Computed values

formula	space group	system	method	remark	result
ScCaGe₂	Amm2, no. 38	with the lattice vectors of YScGe₂	r²SCAN	-	density of states within about 0.2 eV of the Fermi energy 0.574 states/eV per atom; average electron speed at the Fermi level 3.690 10⁵ m/s; directionally averaged bare plasma frequency 3.373 eV; direction-averaged ρλ 18.21 10⁻¹⁶ Ω m²
AlB₄Sb₅	R3m, no. 160	-	WC	-	density of states within about 0.2 eV of the Fermi energy 0.111 states/eV per atom
CoGa2Al6	P-62m	-	SCAN	-	density of states within about 0.2 eV of the Fermi energy 0.258 states/eV per atom
RuW	Pmma, no. 51	-	MS-PBEl	-	density of states within about 0.2 eV of the Fermi energy 1.034 states/eV per atom; average electron speed at the Fermi level 3.771 10⁵ m/s
Pt2Si	I4/mmm	-	rMS-RPBEl	-	density of states within about 0.2 eV of the Fermi energy 0.248 states/eV per atom; average electron speed at the Fermi level 10.46 10⁵ m/s; directionally averaged bare plasma frequency 7.284 eV; intraband plasma energy for polarisation parallel to the basal plane 6.035 eV; Drude plasma energy ħω_p along the c axis 9.292 eV; direction-averaged ρλ 10.79 10⁻¹⁶ Ω m²
CdAlB4	P6/mmm	-	PBEsol	-	density of states within about 0.2 eV of the Fermi energy 0.155 states/eV per atom
V2W3C2N3	P-6m2	-	r²SCAN	-	density of states within about 0.2 eV of the Fermi energy 0.239 states/eV per atom
Ga₂Li₂ScCa	P3̄m1, no. 164	biaxially strained by +1.5% in the (0001) plane	r²SCAN	-	density of states within about 0.2 eV of the Fermi energy 0.567 states/eV per atom; strain-induced change in total energy 3.597 meV per atom; mean in-plane normal stress in the tension-positive convention 1.658 GPa
Al₇AuBa₂	P4̄m2, no. 115	-	PBEsol	-	density of states within about 0.2 eV of the Fermi energy 0.334 states/eV per atom
RuPt3Ni2	P3m1	-	LAK	-	density of states within about 0.2 eV of the Fermi energy 0.948 states/eV per atom; spin polarisation near the Fermi level -30.26 %; max. atomic spin moment ms 1.390 μ_B
Zn₃Pt₂Sc	P6/mmm, no. 191	-	N12	-	density of states within about 0.2 eV of the Fermi energy 0.573 states/eV per atom
Ta2Si	I4/mcm	-3% biaxial strain in the (001) plane	r²SCAN	-	density of states within about 0.2 eV of the Fermi energy 0.440 states/eV per atom; strain-induced change in total energy 34.74 meV per atom; mean in-plane normal stress in the tension-positive convention -12.00 GPa
Ni₂RuSi₃	P4/mmm, no. 123	-	HSE06	-	density of states within about 0.2 eV of the Fermi energy 0.187 states/eV per atom
CuRhZr₄	Cmmm, no. 65	-	r²SCAN	-	density of states within about 0.2 eV of the Fermi energy 0.534 states/eV per atom
scandium digermanide	Cmcm, no. 63	biaxially strained by +2% in the (001) plane	r²SCAN	-	density of states within about 0.2 eV of the Fermi energy 0.408 states/eV per atom; strain-induced change in total energy 6.775 meV per atom; mean in-plane normal stress in the tension-positive convention 2.901 GPa
ordered NiGa₀.₅Al₀.₅	P4/mmm, no. 123	-	SG4	-	density of states within about 0.2 eV of the Fermi energy 0.409 states/eV per atom; average electron speed at the Fermi level 6.932 10⁵ m/s
D022 Pd₃Ta	-	biaxially strained by -1.5% in the (001) plane	TM	-	density of states within about 0.2 eV of the Fermi energy 0.344 states/eV per atom; average electron speed at the Fermi level 5.404 10⁵ m/s; strain-induced change in total energy 8.004 meV per atom; mean in-plane normal stress in the tension-positive convention -5.706 GPa
ZnCuPdSc	F4̄3m, no. 216	-	WC	-	density of states within about 0.2 eV of the Fermi energy 0.523 states/eV per atom; average electron speed at the Fermi level 6.077 10⁵ m/s
Al₃Sr₂	Fdd2, no. 43	-	vdW-DF3-opt2	-	density of states within about 0.2 eV of the Fermi energy 0.598 states/eV per atom
Ru₂LaAgGe₂	P4mm, no. 99	-	rMS-RPBEl	-	density of states within about 0.2 eV of the Fermi energy 0.293 states/eV per atom
TiSc₂S₄	Cmmm, no. 65	with the lattice vectors of Sc₂HfS₄	HSE06	-	density of states within about 0.2 eV of the Fermi energy 0.230 states/eV per atom; spin polarisation near the Fermi level 17.12 %; max. atomic spin moment ms 0.937 μ_B
Ga₂La₃	I4/mmm, no. 139	-	r²SCAN+SOC	-	density of states within about 0.2 eV of the Fermi energy 1.081 states/eV per atom
PbAg₃Ba	I4mm, no. 107	-	WC	-	density of states within about 0.2 eV of the Fermi energy 0.484 states/eV per atom
MoTeS₄	P2/m, no. 10	-	PBEsol+SOC	-	density of states within about 0.2 eV of the Fermi energy 0.756 states/eV per atom; max. atomic spin moment ms 0.001 μ_B
NiCu2	I4/mmm	-2.4% uniaxial strain along [110]	vdW-DF-C09	-	density of states within about 0.2 eV of the Fermi energy 0.660 states/eV per atom; average electron speed at the Fermi level 4.533 10⁵ m/s; strain-induced change in total energy 1.759 meV per atom; uniaxial stress (tension positive) -1.857 GPa
TiCoSi	P63mc	-	r²SCAN	-	density of states within about 0.2 eV of the Fermi energy 0.810 states/eV per atom; directionally averaged bare plasma frequency 3.299 eV; intraband plasma energy for polarisation parallel to the basal plane 3.101 eV; Drude plasma energy ħω_p along the c axis 3.663 eV; direction-averaged ρλ 12.91 10⁻¹⁶ Ω m²; basal-plane resistivity scaling figure of merit (ρ0λ) 14.77 10⁻¹⁶ Ω m²
delta-Al3Ni2	P-3m1	-2% uniaxial strain along [11-20]	LDA	-	density of states within about 0.2 eV of the Fermi energy 0.258 states/eV per atom; strain-induced change in total energy 3.788 meV per atom; uniaxial stress (tension positive) -4.656 GPa
Nb₂WHfC₄	Pmmm, no. 47	-	PBEsol	-	density of states within about 0.2 eV of the Fermi energy 0.329 states/eV per atom; G_Hill 212.1 GPa; modulus of elasticity (Hill average) 520.7 GPa; Hill-averaged Poisson ratio 0.228; polycrystalline longitudinal elastic wave velocity vl 7.327 km s⁻¹; S-wave velocity of the polycrystalline material 4.351 km s⁻¹
Ta2C	P-31m	-	LDA	-	density of states within about 0.2 eV of the Fermi energy 0.369 states/eV per atom
TaGeSi	I4mm	-	BEEF-vdW	-	density of states within about 0.2 eV of the Fermi energy 0.283 states/eV per atom; average electron speed at the Fermi level 7.648 10⁵ m/s
PdCo₄Sc₅	P4/mmm, no. 123	-	LDA	-	density of states within about 0.2 eV of the Fermi energy 0.545 states/eV per atom
Al4AuCu	I422	on the lattice of Mg4AuCu	LDA	doubtful	density of states within about 0.2 eV of the Fermi energy 0.417 states/eV per atom